{"formula": "amorphous oxide of Ga and Zn in the atomic ratio 1:5", "case": "Zn atom (neighbours O at 1.92, 1.92 and 2.01 Å; nearest metal Zn at 2.53 Å; 2.18 Å from the defect) at an O vacancy (charge +1; the missing O was bonded to 5 Zn; nearest metals Zn at 2.2 Å, Zn at 2.2 Å, Zn at 2.3 Å, Zn at 2.4 Å and Zn at 2.7 Å)", "xc": "r²SCAN", "remark": "not checked against measurements; a learned potential made the glass; it may ionize in a larger cell; the isotropic part lacks core polarization; this form is never the stable one in HSE06", "⁶⁷Zn Fermi contact coupling constant [MHz]": 144, "smallest-magnitude ⁶⁷Zn A-tensor principal component [MHz]": 134, "⁶⁷Zn HFC tensor principal value of intermediate magnitude [MHz]": 137, "largest-magnitude principal value of the ⁶⁷Zn hyperfine tensor [MHz]": 162}
{"formula": "0.5 ML O(3-fold hollow)/Mo(110)-(2×1)", "case": "surface Mo atom (bonded to O and 10 Mo, and to C of the adsorbate; 1.1 Å below the adsorbate-free surface's top heavy atom; one of 3 alike) beside intact adsorbed C2H4, surface coverage 0.89 nm⁻²", "xc": "RPBE ΔSCF on r2SCAN+rVV10 geometries", "remark": "a bond of the surface opens", "Mo 3d5/2 core-electron binding energy (CEBE) from EF on a scale anchored to one measured line [eV]": 228.05, "Mo 3d5/2 core-level shift with respect to the substrate line [eV]": 0.15}
{"formula": "Si(110) terminated with one H per outermost Si atom", "case": "etch step I(g) → I (on its neighbour Si), with the surface's Si-Si parted (the first reaction of I• near the Si-Si chain bond of (*Si)(*SiH)2SiI), 1.25 nm² slab cell", "xc": "HSE06-D3(BJ)//r2SCAN+rVV10", "remark": "not checked against measurements; without the halogen atom's spin-orbit coupling", "energy of adsorption before the reaction step (negative if bound) [eV]": -0.54, "product energy with respect to the separated reactants [eV]": -0.51}
{"formula": "YAu2 intermetallic", "sg": "I4/mmm", "xc": "PBEsol", "remark": "not checked against measurements", "electron-phonon coupling constant λ": 0.202, "a-axis transport EPC constant": 0.227, "transport electron-phonon coupling constant λtr along c": 0.189, "Allen-Dynes logarithmic average phonon frequency [meV]": 9.85}
{"formula": "amorphous In-Ga-Zn oxide (In:Ga:Zn = 2:1:2)", "case": "O atom (bonded to 4 In; 3.62 Å from the defect) at interstitial H (charge -1; as H on metal; nearest metals Zn at 1.8 Å, In at 1.8 Å, Zn at 3.0 Å, Ga at 3.0 Å and In at 3.0 Å)", "xc": "HSE06 on r2SCAN geometries", "remark": "such values missed their lab check; a learned potential made the glass; usually not the lowest form at this charge; includes a lasting rearrangement of the glass", "oxygen-17 quadrupolar coupling C_Q [MHz]": -3.27}
{"formula": "reaction SiH3(NiPr2)⁺(g) → SiH2(NiPr2)⁺(g) + H(g)", "xc": "ωB97M-V//ωB97X-D3(BJ)", "remark": "not checked against measurements", "dissociation energy (T = 0 K) [eV]": 2.04}
{"formula": "one Ir atom on free-standing graphene with a divacancy whose 4 rim atoms are replaced by O", "xc": "rev-vdW-DF2 on r2SCAN+rVV10 geometries", "remark": "the same calculation in r2SCAN+rVV10 missed its lab check; a lower state that displaces an atom of the sheet isn't counted", "−ΔE_ads at the most stable site, relative to the free atom [eV]": 2.99, "ΔE at the most stable site, relative to an adatom on the defect-free sheet [eV]": -1.49}
{"formula": "indium monophosphide (InP)", "sg": "F-43m", "case": "under [210] uniaxial tensile stress", "xc": "r²SCAN", "true tensile stress at 1% strain [GPa]": 0.79, "true tensile stress at 2.5% strain [GPa]": 1.95, "true tensile stress at 5% strain [GPa]": 3.89, "true tensile stress at 7.5% strain [GPa]": 5.72, "true tensile stress at 10% strain [GPa]": 7.44, "true tensile stress at 12.5% strain [GPa]": 8.94}